First-principles data

DFT (r2SCAN) predicts that Mg6 Sn1 Zn1 in P4/mmm has a Zn 3d PDOS per atom integrated over occupied states of 10, a band center ε_3d − EF of occupied Zn states of -7.37 eV, a Sn 5s PDOS per atom integrated over occupied states of 1.8, a band center ε_5s − EF of occupied Sn states of -7.51 eV, a Sn 5p PDOS per atom integrated over occupied states of 4.2 and a band center ε_5p − EF of occupied Sn states of -2.77 eV.
DFT (r2SCAN) gives thorium oxide telluride in P4/nmm a Th 6d PDOS per atom integrated over occupied states of 1.8, an occupied Th 6d band center relative to the valence band maximum of -4.05 eV, a Th 5f PDOS per atom integrated over occupied states of 0.6, an occupied Th 5f band center relative to the valence band maximum of -2.88 eV, an O 2p PDOS per atom integrated over occupied states of 4.7 and an occupied O 2p band center relative to the valence band maximum of -5.02 eV.
DFT (r2SCAN) predicts that silver(I) molybdate in Cm has an Ag 4d PDOS per atom integrated over occupied states of 9.9, an occupied Ag 4d band center relative to the valence band maximum of -1.80 eV, a Mo 4d PDOS per atom integrated over occupied states of 3.4, an occupied Mo 4d band center relative to the valence band maximum of -4.80 eV, an O 2p PDOS per atom integrated over occupied states of 4.8 and an occupied O 2p band center relative to the valence band maximum of -3.19 eV.
DFT (r2SCAN) gives Ir1 Ta3 Zr2 in P63/mmc a Zr 4d PDOS per atom integrated over occupied states of 3.0, a band center ε_4d − EF of occupied Zr states of -1.63 eV, a Ta 5d PDOS per atom integrated over occupied states of 4.0, a band center ε_5d − EF of occupied Ta states of -2.06 eV, an Ir 5d PDOS per atom integrated over occupied states of 7.8 and a band center ε_5d − EF of occupied Ir states of -3.69 eV.
DFT (r2SCAN) predicts that As4 Ca3 Cu2 Fe2 in P2/c has a Fe 3d PDOS per atom integrated over occupied states of 6.6, a band center ε_3d − EF of occupied Fe states of -3.22 eV, a Cu 3d PDOS per atom integrated over occupied states of 9.8, a band center ε_3d − EF of occupied Cu states of -3.29 eV, an As 4s PDOS per atom integrated over occupied states of 1.7 and a band center ε_4s − EF of occupied As states of -11.36 eV.
r2SCAN+rVV10 gives C10H8Cl2Cu2N2 in P21/c a N 2p PDOS per atom integrated over occupied states of 3.2, an occupied N 2p band center relative to the valence band maximum of -5.91 eV, a H 1s PDOS per atom integrated over occupied states of 0.6, an occupied H 1s band center relative to the valence band maximum of -7.27 eV, a Cu 3d PDOS per atom integrated over occupied states of 9.8 and an occupied Cu 3d band center relative to the valence band maximum of -1.04 eV.
r2SCAN+rVV10 predicts that C18H18O4S2 in C2 has a C 2p PDOS per atom integrated over occupied states of 2.7, an occupied C 2p band center relative to the valence band maximum of -5.32 eV, a H 1s PDOS per atom integrated over occupied states of 0.7, an occupied H 1s band center relative to the valence band maximum of -5.87 eV, an O 2p PDOS per atom integrated over occupied states of 4.4 and an occupied O 2p band center relative to the valence band maximum of -4.37 eV.
r2SCAN+U predicts that Fe1 O16 P4 Sb3 in Pm has a Fe 3d PDOS per atom integrated over occupied states of 5.6, an occupied Fe 3d band center relative to the valence band maximum of -7.32 eV, a Sb 5s PDOS per atom integrated over occupied states of 1.7, an occupied Sb 5s band center relative to the valence band maximum of -6.48 eV, a Sb 5p PDOS per atom integrated over occupied states of 1.3 and an occupied Sb 5p band center relative to the valence band maximum of -5.33 eV.